At the PBEsol level, a (11$\bar{2}$0) slab of Na$_4$TlCl$_4$Br [No. 166] (8.1 Å thick) shows an ionization energy of 5.82 eV.
According to PBEsol, a (11$\bar{2}$0) slab of Li$_2$Mg$_4$CoAu [No. 166] (4.5 Å thick) has a mean distance to the nearest neighbour of 2.625 Å, a distance between the film's outermost nuclei of 2.692 Å and a shortest distance between two atoms of 2.496 Å.
According to GLLB-SC, SnGeO$_4$ [No. 30] has a theoretical band gap of 3.41 eV.
At the rev-vdW-DF2 level, a neutral W vacancy (site 1 of 2) in WC [R3m] (28-atom cell) shows a mean outward shift of the defect site's first shell of neighbours of 0.055 Å and a largest shift of a host atom of 0.156 Å.